We ran DFT-PBEsol on a neutral Co vacancy (16-fold site) in HfCo5 (space group F-43m) (24-atom cell) and found that its density of states within about 0.4 eV of the Fermi level is 1.368 states/eV per atom, its spin polarisation near the Fermi level is -59.04 %, its net spin moment of the cell is 23.26 μB and its largest spin moment on one atom is 1.668 μB. We ran WC on monoclinic AlGa$_{3}$N$_{3}$As (space group Cm, monoclinic) and found that its density of states within about 0.4 eV of the Fermi level is 0.061 states/eV per atom. We ran DFT-HSE06 on a neutral carbon vacancy (VC) (site 2 of 2) in rhombohedral Ti$_{5}$C$_{4}$O (space group R$\bar{3}$m, rhombohedral) (40-atom supercell) and found that its density of states within about 0.4 eV of the Fermi level is 0.245 states/eV per atom. When a neutral vanadium vacancy (Vac$_{V}$) in hexagonal PdVS$_{2}$ (space group P$\bar{6}$m2, hexagonal) (36-atom supercell) is calculated with r2SCAN+SOC, the density of states within about 0.4 eV of the Fermi level is 0.537 states/eV per atom. When neutral interstitial nitrogen (N$_{i}$) in rhombohedral Sc$_{8}$C$_{3}$Se$_{3}$O (space group R$\bar{3}$m, rhombohedral) (30-atom supercell) is calculated with DFT-HSE06, the density of states within about 0.4 eV of the Fermi level is 0.222 states/eV per atom. We ran DFT-HSE06 on a neutral platinum vacancy (VPt) in monoclinic Cu$_{3}$Pt$_{2}$ (space group C2/m, monoclinic) (30-atom supercell) and found that its density of states within about 0.4 eV of the Fermi level is 0.314 states/eV per atom. We ran vdW-DF-cx on a tellurium-for-antimony substitution (TeSb) (next to 5 In and 1 Sb) in monoclinic In$_{3}$AsSb$_{2}$ (space group C2/m, monoclinic) (1/8 substitution) and found that its density of states within about 0.4 eV of the Fermi level is 0.406 states/eV per atom. When a neutral yttrium vacancy (VY) (next to 3 Hf, 12 Ni and 1 Y) in rhombohedral Ni$_{8}$HfY$_{3}$ (space group R3m, rhombohedral) (36-atom supercell) is calculated with DFT-r2SCAN, the density of states within about 0.4 eV of the Fermi level is 0.755 states/eV per atom. When a 2D slab of Zr$_{2}$Hf$_{2}$S$_{5}$Te$_{3}$ is calculated with DFT-PBEsol, the density of states within about 0.4 eV of the Fermi level is 0.165 states/eV per atom. When Mn substituting for Ir in Ca5Ir3O12 (space group P-62m) (1 in 6) is calculated with r2SCAN+rVV10 (remark: doubtful: the cells may be in different spin or electronic states, so their differences needn't come from the stated change), the density of states within about 0.4 eV of the Fermi level is 0.275 states/eV per atom. We ran HSE03 on a neutral carbon self-interstitial (C$_{i}$) in triclinic NbTa$_{3}$Hf$_{2}$C$_{6}$ (space group P$\bar{1}$, triclinic) (24-atom supercell) and found that its density of states within about 0.4 eV of the Fermi level is 0.249 states/eV per atom. When tetragonal Co$_{3}$FeSc$_{4}$ (space group I4/mmm, tetragonal) is calculated with DFT-HSE06, the density of states within about 0.4 eV of the Fermi level is 0.300 states/eV per atom. When Sb substituting for In in PdIn (space group Pm-3m) (1 in 16) is calculated with SG4, the density of states within about 0.4 eV of the Fermi level is 0.330 states/eV per atom. When cubic Ni$_{6}$BSn$_{2}$ (space group Fm$\bar{3}$m, cubic) is calculated with N12-SX, the density of states within about 0.4 eV of the Fermi level is 0.394 states/eV per atom. We ran DFT-HSE06 on a lithium-for-magnesium substitution (LiMg) in tetragonal Mg$_{2}$BaGe$_{2}$ (space group I4/mmm, tetragonal) (1/10 substitution) and found that its density of states within about 0.4 eV of the Fermi level is 0.188 states/eV per atom. When a gallium-for-germanium substitution (GaGe) in tetragonal AuInBaGe$_{2}$ (space group I4mm, tetragonal) (1/10 substitution) is calculated with HSE12s, the density of states within about 0.4 eV of the Fermi level is 0.331 states/eV per atom. When a neutral magnesium vacancy (VMg) (next to 3 Ag, 1 Mg and 12 Zn) in trigonal Zn$_{8}$AgMg$_{3}$ (space group P3m1, trigonal) (36-atom supercell) is calculated with BEEF-vdW, the density of states within about 0.4 eV of the Fermi level is 0.272 states/eV per atom. We ran DFT-PBEsol on monoclinic Cu$_{3}$Ni$_{4}$Pd (space group P2/c, monoclinic) and found that its density of states within about 0.4 eV of the Fermi level is 1.230 states/eV per atom, its spin polarisation near the Fermi level is -42.90 % and its largest spin moment on one atom is 0.477 μB. When As substituting for Sn (5-fold site) in LaNiAuSn2 (space group Cmme) (1 in 12) is calculated with DFT-r2SCAN, the density of states within about 0.4 eV of the Fermi level is 0.397 states/eV per atom. When a sulfur-for-nitrogen substitution (SN) (site 3 of 4) in trigonal Nb$_{4}$Ta$_{3}$C$_{3}$N$_{4}$ (space group P3m1, trigonal) (25% S doping) is calculated with DFT (LDA), the density of states within about 0.4 eV of the Fermi level is 0.385 states/eV per atom. We ran DFT-HSE06 on a sodium-for-zirconium substitution (NaZr) in hexagonal ZrTe (zirconium monotelluride) (space group P$\bar{6}$m2, hexagonal) (6.25% Na doping) and found that its density of states within about 0.4 eV of the Fermi level is 0.296 states/eV per atom. We ran DFT-r2SCAN on a neutral hafnium-on-rhodium antisite defect (HfRh) in tetragonal Zn$_{2}$Rh$_{4}$HfMg (space group P4/mmm, tetragonal) (32-atom supercell) and found that its density of states within about 0.4 eV of the Fermi level is 0.317 states/eV per atom. When a gold-for-platinum substitution (AuPt) (4-fold site) in tetragonal Al$_{4}$PdPt$_{3}$Ca$_{2}$ (space group P$\bar{4}$m2, tetragonal) (1/12 substitution) is calculated with DFT-PBEsol, the density of states within about 0.4 eV of the Fermi level is 0.504 states/eV per atom. We ran DFT-HSE06 on tetragonal GaCo$_{4}$Se$_{8}$ (space group I$\bar{4}$m2, tetragonal) and found that its density of states within about 0.4 eV of the Fermi level is 0.324 states/eV per atom.